DFT results

Crystal	Symmetry	System	Functional	Mean atomic volume [Å³/atom]
triclinic Al1 Fe3 In1 Si3	P-1, #2	biaxially strained by -1% in the (001) plane	PBEsol	12.6
tetragonal Ca1 Rb2 Sn1 Te4	I-42m, #121	-	PET-OMAD-S+D3(BJ) (machine-learned potential)	33.2
monoclinic Cs1 Na2 Se3 Ta1 Te1	Cm, #8	-	WC	32.1
triclinic C<sub>10</sub>H<sub>8</sub>N<sub>2</sub>O<sub>2</sub>Se	P-1, #2	-	HSE06+D3(BJ)	10.5
trigonal Cl6 Cs1 Hg1 Tl1	P312, #149	+2% axial strain in the [11-20] direction	PET-MAD-S 1.6 (machine-learned potential)	35.5
orthorhombic ordered AgGe<sub>0.5</sub>Si<sub>0.5</sub>Te<sub>2</sub>	Ama2, #40	-	r2SCAN	32.2
hexagonal Al6 Mn1 Si2	P-62m, #189	-	HISS	15.0
tetragonal Pd1 W1	P4/nmm, #129	-	rev-vdW-DF2	15.4